Sr3Ta2HfO9 (space group #164) / rev-vdW-DF2 / energy of formation -3.3 eV per atom
CoFe3Ni4 (space group #123) / r²SCAN / energy of formation -0.1 eV per atom
TaNbS5 (space group #6) / r²SCAN / energy of formation -0.7 eV per atom
SrPdNiGa5 (space group #44) / PBEsol / energy of formation -0.5 eV per atom
NaCuZrTe3 (space group #63) / PBEsol / energy of formation -0.7 eV per atom
In3Al3P2As4 (space group #156) / HSE06 (remark: doubtful: it includes the strain energy of another functional's geometry) / energy of formation -0.5 eV per atom
LuCuO3 (space group #167) / r²SCAN / energy of formation -2.2 eV per atom
Zr4Ta4TeSe3 (space group #107) / r²SCAN+rVV10+SOC / energy of formation -0.8 eV per atom